According to LAK on r2SCAN geometries, an O atom (bonded to 4 In; 3.12 Å from the defect) at interstitial H (charge +1; as a hydroxyl; nearest metals In at 2.6 Å, In at 2.6 Å, In at 2.8 Å, Ga at 2.8 Å and Ga at 3.0 Å) in amorphous In-Ga oxide (In:Ga = 2:1) (remark: such values missed their lab check; a learned potential made the glass) has a ¹⁷O C_Q of -1.97 MHz.

At the optB88-vdW//rev-vdW-DF2 level, Al(CH3)3 adsorbed on (110)-oriented, Al/Ir-terminated IrAl after prior adsorption of 7.8 CH3 per nm² (A = 1.02 nm²) (remark: a rough estimate, and no saddle; the path's top lies elsewhere) shows an E_pen through the adlayer (relative to the gas phase) of 1.81 eV.

At the r2SCAN + one-dimensional multiphonon theory with HSE06 coupling level, the v_{N}–Al_{Si} complex in beta-Si3N4 (P6_3/m, No. 176) (at the N site with 3 Si neighbors (average distance 1.73 Å), spin moment 0 μB in the +2 charge state and 1 μB in the +1 charge state) (remark: a lower electronic state was found; one charge is never the lowest (negative U); the carrier changes its orbital on the way; such values missed their lab check badly, and real capture can be far faster) shows a direct MPE hole capture cross section at 300 K (initial charge +1) of 4e-24 cm².

According to r2SCAN on HSE06 geometries, the point defect In_{P} in zinc blende InP (F-43m, No. 216) (charge 0, spin 1, about C3v symmetry, nucleus: In with 4 In at 2.65 to 2.79 Å, part of the defect and with the most spin) has a Voronoi atomic spin population ρ of 0.548 electrons.

At the DD-PBE0 on HSE06 geometries level, the Ge_{Al}–F_{O} complex in α-Al2O3 (R-3c, No. 167) (charge -1, spin 1/2, about C1 symmetry, nucleus: F with 3 Al at 1.80 to 2.02 Å, part of the defect, 2.24 Å from the atom with the most spin) (remark: this charge is never the stable one) shows an isotropic part of the fluorine-19 hyperfine coupling of -108 MHz, an anisotropic ¹⁹F hyperfine constant b (A∥ = a + 2b) of 24.2 MHz and a Voronoi atomic spin population ρ of 0.017 electrons.

At the RPBE level, BAs (F-43m, No. 216) (uniaxial strain εzz, z ⊥ (100), εxx = εyy = εxy = 0) shows a true stress σ at a tensile strain of 36% of 44.1 GPa and a true stress σ at a tensile strain of 39% of 42.6 GPa.

According to harmonic transition-state theory on rev-vdW-DF2, the copper–ligand dissociation step Cu(CH3N(CH2)CH2CH(CH3)O)* → Cu* + CH3N(CH2)CH2CH(CH3)O* on the Al/Cu-terminated θ-CuAl2(101) slab (remark: this method missed its lab check on barriers; the surface itself rearranges; an earlier saddle may be higher) has a log₁₀ of the forward rate constant kf (s⁻¹) at 200 °C of 5.9, a log₁₀ of the forward rate constant kf (s⁻¹) at 300 °C of 7.1, a log₁₀ of the forward rate constant kf (s⁻¹) at 400 °C of 7.9 and a log10 of the reverse rate coefficient in s⁻¹ per surface site at 300 °C, for unit coverages of the reacting species of 7.7.

At the r²SCAN level, C_i near the a-HfO2/a-InGaZn4O7 interface (in a-HfO2, 0.4 Å from interface 2, nearest neighbours 3 O (q = +4) and 2 O + 1 Zn (q = +2)) (remark: one site in one model; one charge is only metastable; not converged with the cell's size; its depth differs with its charge; the same calculation in HSE06 missed its lab check) shows a Fermi level above the amorphous InGaZn4O7 VBM at which charge states +4 and +3 have equal formation energy of 3.11 eV and a Fermi level above the amorphous InGaZn4O7 VBM at which charge states +4 and +2 have equal formation energy of 2.17 eV.

At the LAK on r2SCAN geometries level, an O atom (bonded to 3 In and 1 Zn at 2.06 to 2.25 Å) in amorphous In-Zn oxide (In:Zn = 5:1) (defect-free, quenched sample 5) (remark: such values missed their lab check; a learned potential made the glass) shows a ¹⁷O C_Q of -3.43 MHz.

At the HSE06+D3(BJ)//r2SCAN+rVV10 level, a single In atom adsorbed on the H-passivated Si(100)-2×1 surface with one H per dimer atom (remark: the same calculation in r2SCAN+rVV10 missed its lab check on metal adatoms; D3's coefficients switch near this geometry; may depend on the cell and k-mesh) shows an E_ads (vs. isolated atom, negative = bound) of -1.281 eV.

At the r2SCAN+rVV10//rev-vdW-DF2 level, the reaction Ti(N(CH3)2)2Cl2* → Ti(N(CH3)2)Cl2* + N(CH3)2* on Si-terminated C54-TiSi2(111) precovered with 7.3 CH3 per nm² (A = 1.36 nm²) (remark: the same calculation in rev-vdW-DF2 missed its lab check on clean surfaces' barriers; the layer has a lower arrangement that the search missed; the surface itself rearranges; counts from the reactant's rearranged layer; the top may be too high, as its layer is in a higher form than the reactant's; may include a further rebuilding of the surface; a lower path, on which other bonds change too, may exist) shows an apparent activation energy relative to the gas-phase reactant of 2.88 eV.

According to RPBE//rev-vdW-DF2, W(CH3)6* → W(CH3)5* + CH3* on tetragonal WSi2(112) (Si-terminated) with 7.2 H/nm² preadsorbed (A = 1.24 nm²) (remark: the reactant is unbound in this method, so this means little) has an Ea from the adsorbed reactant of 0.53 eV.

At the PBEsol + non-self-consistent spin-orbit coupling on rescaled r2SCAN geometries level, a free-standing (100) slab, 1.91 nm thick, of OsSi (osmium silicide) (Pm-3m, No. 221) (13 atomic layers, Si-terminated on both sides, T = 300 K, transport along [010]) (remark: not checked against measurements; functionals differ widely on its moments; run without spin, though it may be magnetic) shows a ballistic conductance per unit width at E − EF = -0.2 eV of 15.1 G₀/nm, a ballistic conductance per unit width at E − EF = -0.1 eV of 15.7 G₀/nm, a ballistic conductance per unit width at E − EF = +0.1 eV of 14.1 G₀/nm and a ballistic conductance per unit width at E − EF = +0.2 eV of 11.4 G₀/nm.

At the LAK on r2SCAN geometries level, an In atom (bonded to 6 O at 2.10 to 2.30 Å) (the higher in coupling of 2 such) in indium zinc oxide (amorphous, 2 In per 1 Zn) (undefected host, quenched structure no. 3) (remark: such values missed their lab check, which had only other elements; a learned potential made the glass) shows a C_Q (e²qQ/h) of ¹¹⁵In of 161 MHz.

According to LAK on r2SCAN geometries, an O atom (bonded to 1 In and 2 Ga at 1.80 to 2.16 Å) in indium gallium oxide (amorphous, 1 In per 5 Ga) (undefected host, quenched structure no. 5) (remark: such values missed their lab check; a learned potential made the glass) has a ¹⁷O C_Q of 4.65 MHz.

At the r2SCAN+rVV10 level, the band of the rock of CH3 bonded to C (mixed with the C-C stretch of CH3 bonded to C; 2 modes per cell) at the reacting site after the step O-H* + Ru(EtCp)(dmpd) → O-Ru(EtCp)* + Hdmpd (dmpd = 2,4-dimethylpentadienyl) on α-cristobalite SiO2(101) with a single-silanol density of 4.9 nm⁻² (simulation cell of 1.6 nm²) (remark: such values missed their lab check in r2SCAN+rVV10; the product may have lower forms) shows a min. harmonic freq. in the band of 1069 cm^-1 and an ω_harm (highest mode of the band) of 1093 cm^-1.